[r²SCAN] IrRhNb₂ (P4/mmm): η of the EFG at Nb = 0.09
[r²SCAN] InIr₂B (Imm2): η of the EFG at B = 0.19
[r²SCAN] Ir₂Y₃Si (Pnma): η of the EFG at Si = 0.17
[r²SCAN] Pt₄PdLa₂Sb₃ (P-4m2): η of the EFG at La = 0.35
[r²SCAN] Pt₆Rh₅Ni (Immm): η of the EFG at Ni = 0.45
[r²SCAN] PtPdSrBa (Amm2): η of the EFG at Sr = 0.24
[r²SCAN] Pt₃Co (Cmmm): η of the EFG at Co = 0.37
[r²SCAN] Ga₂ZnIr₂TiLi₂ (P-4m2): η of the EFG at Ir = 1, magnitude of e²qQ/h at the Ir site = 55.9 MHz, highest NQR transition frequency for Ir = 32.2 MHz
[r²SCAN] ZrRh2IrB (P4/mmm): η of the EFG at Rh = 0.49
[r²SCAN] Ir₇Rh₄Ni (P-1): η of the EFG at Ni = 0.21
[r²SCAN] PtRhY (Imma): η of the EFG at Y = 0.06, electric field gradient (EFG) V_zz at platinum nuclei = -21.4 ×10²¹ V/m², η of the EFG at Pt = 0.14
[r²SCAN] YAuSi (Immm): η of the EFG at Si = 0.47
[r²SCAN] WCoRuIr (Pmmm): η of the EFG at Ru = 0.10, electric field gradient (EFG) V_zz at iridium nuclei = -7.52 ×10²¹ V/m², η of the EFG at Ir = 0.90
[r²SCAN] SnAu₆Sr₂Si (Pmmn): η of the EFG at Si = 0.80
[r2SCAN+rVV10] IrCa₂Ba (Cmcm): η of the EFG at Ba = 0.15
[r²SCAN] Ir₄NiCo₄ (I4/mmm): η of the EFG at Co = 0.24
[r²SCAN] Pt₃RhSi₄ (Pm): η of the EFG at Rh = 0.75
[r2SCAN+rVV10] C₁₂H₅Cl₂F₄Hg₂NO₂ (P2₁): η of the EFG at N = 0.08
[r²SCAN] Ag₄PtPd (Pmmm): η of the EFG at Pd = 0.29, electric field gradient (EFG) V_zz at platinum nuclei = -4.70 ×10²¹ V/m², η of the EFG at Pt = 0.04